Simulation summary

formula & space group & system & functional & remark & result \\
\hline
LiTaCoAl & F-43m & neutral Al-on-Ta antisite, 32-atom cell & DD-RSH-CAM & doubtful: the moment doesn't fit the electron count, so bands are partly filled on this k-mesh & total spin magnetic moment of the cell 2.25 Bohr magnetons; highest spin moment of any atom 2.049 Bohr magnetons \\
monoclinic Pt3In & No. 12 & neutral Pt vacancy (V_Pt) (site 1 of 3), supercell of 32 atoms, under indium-rich conditions & HSE06 & doubtful: it includes the strain energy of another functional's geometry & formation enthalpy 0.37 eV \\